bare Ru(0001), surface Ru atom (bonded to 9 Ru, and to N and Hf of the adsorbate; 0.2 Å above the adsorbate-free surface's top heavy atom; one of 2 alike) beside intact adsorbed Hf(NEtMe)4, coverage 0.63 per nm² by PBEsol ΔSCF on r2SCAN+rVV10 geometries (remark: its lab check passed, but had no case like this) => Ru 3d5/2 binding energy (referenced to the Fermi level, calibrated to one measured line) 279.74 eV, Ru 3d5/2 CLS relative to the substrate component -0.25 eV